| crystal | symmetry | case | method | remark | result |
|---|---|---|---|---|---|
| monoclinic hafnium oxide | - | C–vacancy complex (CO–VO), charge +1, spin 1/2, on the O site with 4 Hf at a mean 2.20 Å and the O site with 3 Hf at a mean 2.08 Å, about C1 symmetry, nucleus: O with 4 Hf at 2.14 to 2.26 Å, 2.59 Å from the atom with the most spin | r²SCAN on HSE06 geometries | this charge is never the stable one | electric quadrupole interaction constant eQV_zz/h of O-17 0.87 MHz; N↑ − N↓ in the atom's Voronoi cell 0.065 electrons |
| α-Al2O3 | R-3c | N on O's site next to a vacancy of Al, charge -3, spin 1/2, about C1 symmetry, nucleus: O with 3 Al at 1.76 to 1.85 Å, 2.7 Å from the atom with the most spin | r²SCAN on HSE06 geometries | - | electric quadrupole interaction constant eQV_zz/h of O-17 3.28 MHz; N↑ − N↓ in the atom's Voronoi cell 0.017 electrons |
| α-quartz silica | P3221 | Ge–vacancy complex (GeSi–VO), charge +1, spin 1/2, about C1 symmetry, nucleus: O with 1 Si at 1.61 Å and 1 Ge at 1.75 Å, 1.75 Å from the atom with the most spin, the highest in isotropic coupling's size of 3 such | r²SCAN on HSE06 geometries | this charge is never the stable one | electric quadrupole interaction constant eQV_zz/h of O-17 -6.26 MHz; N↑ − N↓ in the atom's Voronoi cell 0.088 electrons |
| rutile titanium dioxide | - | H–H complex (H_i–H_i), charge +1, spin 1/2, about C1 symmetry, nucleus: O with 3 Ti at 1.87 to 2.03 Å, 2.03 Å from the atom with the most spin | PBEsol on HSE06 geometries | this charge is never the stable one; the sign means little, as η is near 1 | electric quadrupole interaction constant eQV_zz/h of O-17 0.98 MHz |
| IGZO | P2/m | W–vacancy complex (WIn–VGa), Ga and Zn ordered in rows, charge +2, spin 1, on the In site with 6 O at a mean 2.19 Å, about C1 symmetry, nucleus: O with 2 Ga at 1.89 to 2.17 Å and 2 Zn at 1.98 to 1.99 Å, 4.27 Å from the atom with the most spin | DFT-HSE06 | the sign means little, as η is near 1 | electric quadrupole interaction constant eQV_zz/h of O-17 2.83 MHz; asymmetry parameter η 0.96 |
| HZO | Pc | Fe dopant on a Hf site (FeHf), polar orthorhombic phase, Hf and Zr in alternate (001) planes, charge 0, spin 3, about C1 symmetry, nucleus: O with 2 Zr at 2.02 to 2.15 Å and 1 Fe at 2.03 Å, 2.03 Å from the atom with the most spin | PBEsol on HSE06 geometries | a lower, rearranged state exists; not a gapped ground state in this method; the sign means little, as η is near 1 | electric quadrupole interaction constant eQV_zz/h of O-17 -1.95 MHz |
| wurtzite zinc oxide | - | Sn dopant on a Zn site (SnZn), charge +1, spin 1/2, about C3v symmetry, nucleus: O with 4 Zn at 1.96 to 1.99 Å, 3.79 Å from the atom with the most spin, mean of 9 alike | r²SCAN on HSE06 geometries | probably depends on the cell's size | electric quadrupole interaction constant eQV_zz/h of O-17 -0.35 MHz; N↑ − N↓ in the atom's Voronoi cell 0.009 electrons |